Computed values

rhombohedral CaZn7Ni8O16 (calcium zinc nickel oxide) (R-3m), temperature: 300 by r2SCAN+U → share of the heat-carrying phonons' scattering that is by four-phonon collisions at 300 K by the Boltzmann equation in r2SCAN+U 11.1 %, free path beyond which half of the heat is carried at 300 K by the Boltzmann equation in r2SCAN+U 38.3 nm